According to DFT-r2SCAN, Ti2V2W2Zn (I4/mmm) has an intrinsic resistivity at 300 K of 43.0 μΩ-cm.

According to DFT-r2SCAN, Ti$_3$CN$_2$ (C2/c, monoclinic) has an intrinsic resistivity at 300 K of 16.0 μΩ-cm.

At the DFT-r2SCAN level, GaNi$_3$Te$_2$ (P6$_3$/mmc, hexagonal) shows an intrinsic resistivity at 300 K of 22.0 μΩ-cm.

At the DFT-r2SCAN level, Rb3Zn4As4I (P4/mmm) shows an intrinsic resistivity at 300 K of 38.1 μΩ-cm.

According to DFT-r2SCAN, TiNbB4 (P6/mmm) has an intrinsic resistivity at 300 K of 6.5 μΩ-cm.

At the DFT-r2SCAN level, Hf$_4$CN$_3$ (I4/mmm, tetragonal) shows an intrinsic resistivity at 300 K of 13.9 μΩ-cm.

According to DFT-r2SCAN, Sc$_2$O (I4$_1$/amd, tetragonal) has an intrinsic resistivity at 300 K of 52.9 μΩ-cm.

According to DFT-r2SCAN, Ti$_4$GeN$_2$ (Cmcm, orthorhombic) has an intrinsic resistivity at 300 K of 43.2 μΩ-cm.

According to DFT-PBEsol, LiTi5C4O2 (P-3m1) has an intrinsic resistivity at 300 K of 15.3 μΩ-cm.

According to DFT-r2SCAN, TiSc$_2$N$_2$ (P$\bar{3}$m1, trigonal) has an intrinsic resistivity at 300 K of 26.1 μΩ-cm.

At the DFT-r2SCAN level, AlPtDy (Pnma, orthorhombic) shows an intrinsic resistivity at 300 K of 33.9 μΩ-cm.

According to DFT-r2SCAN, Au$_2$Ag$_8$CaK (Pmmm, orthorhombic) has an intrinsic resistivity at 300 K of 9.3 μΩ-cm.